Computed values

## cubic ScAl (space group Pm$\bar{3}$m), Bi in solid solution, rich limits set by the pure elements or spontaneous vacancies, ignoring other compounds
optB86b-vdW on r²SCAN geometries results
remark: the same calculation in r2SCAN missed its lab check; may not be converged with the cell's size; this route is in doubt
equilibrium activation energy of diffusion by Sc vacancies, from its most stable site (Sc-rich): 4.24 eV
equilibrium activation energy of diffusion by Sc vacancies, from its most stable site (Al-rich): 1.39 eV